titanium-doped zinc blende Al0.67Sc0.33N, 6.25% of cation sites, with vacancy compensation on 2.08% of cation sites (zero pressure, one Al28Sc16Ti3N48 SQS) was studied in r2SCAN+rVV10 (remark: the same calculation in HSE06 missed its lab check), where its calculated Eg (counting any defect levels) equals 1.98 eV. Within DFT-HSE06, tetragonal (P42/nmc) ZrO2 with Ge on 3.12% of the cation sites and uncompensated vacancies on 3.12% of the O sites (stress-free, one quasi-random Zr31GeO62 cell) (remark: not checked against measurements) is found to have a calculated Eg (counting any defect levels) of 2.13 eV.